Calculations on the point defect Na_Ga in ZnInGaO4 [R3m] (modeled as ordered, net charge -2 per defect, ignoring phonon scattering by free carriers, mean over all directions) with r²SCAN + T-matrix and Boltzmann transport (remark: this method missed its lab check on dopants that give free carriers; the defect's scattering is probably a little low; the real, disordered material conducts heat much less well) yield a defect concentration nd that lowers κL by 10% at 300 K of 6.2e+19 cm^-3. With PBEsol (partly with r²SCAN force constants) + T-matrix and Boltzmann transport, we obtain for the point defect Fe_B in zinc blende BAs (neutral charge state with 1 unpaired electron) (remark: the same calculation in r2SCAN missed its lab check; leaves out scattering by the defect's spin or reorientation; rough, as its spin state depends on the k-points) a defect concentration nd that lowers κL by 10% at 300 K of 4.2e+17 cm^-3 and a defect concentration nd that lowers κL by 50% at 300 K of 4.5e+18 cm^-3.